Simulation summary

Rh (metallic rhodium) (R-3m, #166), 4.5 GPa by GGA-PBEsol → density of states within about 0.2 eV of the Fermi level 1.450 states/eV per atom, mean Fermi velocity 4.186 10⁵ m/s